First-principles data

Crystal, Space group, System, Functional, Volume [Å³/atom]
HfVO4, Cmmm, +0.75% uniaxial strain along [001], DFT (PBEsol), 11